Calculated properties

At the one-shot HSE06 on r²SCAN+rVV10 orbitals and geometries level, a polar o-phase (Pca21) Hf₀.₅Zr₀.₅O₂ (110) film with 8 layers of metal ions and vacuum on both sides (spontaneous polarization along c, Hf/Zr/Hf/Zr plane sequence, top and bottom surfaces each with 5 H₂O added per 37 Å²) (remark: the same calculation in r2SCAN+rVV10 missed its lab check) shows a surface energy (mean of both faces, relative to the crystal and free H2O at 0 K) of -0.69 J/m2 and an energy change from the bare film (per H2O taken up, negative if favorable) of -1.050 eV.

According to r²SCAN on r²SCAN+rVV10 geometries, a free-standing (100) film of 5 cation layers cut from tetragonal (P42/nmc) ZrO2 (indexed on a 3.6 × 3.6 × 5.2 Å cell, bare) (remark: not checked against measurements) has a surface energy (mean of both faces) of 1.62 J/m2, an energy relative to the bulk monoclinic (P21/c) phase of 835.7 meV per cation, an energy of the crystal that it was cut from relative to the bulk monoclinic (P21/c) phase of 79.8 meV per cation and a magnitude of the difference between its faces' vacuum levels of 0.00 eV.

According to r²SCAN on r²SCAN+rVV10 geometries, an isolated slab with 8 metal-atom layers built from bulk antipolar Pbca HfO₂ in the (001) orientation (pristine surface, indexed using lattice parameters 10.0, 5.2 and 5.0 Å) (remark: not checked against measurements) has a surface energy (mean of both faces) of 1.93 J/m2, an energy relative to the bulk monoclinic (P21/c) phase of 434.8 meV per cation, an energy of the crystal that it was cut from relative to the bulk monoclinic (P21/c) phase of 44.1 meV per cation and a magnitude of the difference between its faces' vacuum levels of 0.00 eV.